compound  space group  system  theory  highest power factor over relaxation time (300 K) [×10¹⁰ W/(m K² s)]  highest power factor over relaxation time (600 K) [×10¹⁰ W/(m K² s)]  highest power factor over relaxation time (900 K) [×10¹⁰ W/(m K² s)]
monoclinic calcium bismuth oxide CaBi<sub>2</sub>O<sub>4</sub>  C2/m  conduction electrons  HSE06 + SOC  3.6  10  18